TiNbB2 (P4/mmm), on the lattice of TiNbC2 by PET-MAD-S 1.6 (machine-learned potential) -> c44 132.3 GPa, νH 0.232, vL (polycrystal) 8.821 km s⁻¹, aggregate shear-wave velocity VS 5.209 km s⁻¹, Debye temperature ΘD from the average sound velocity 777.9 K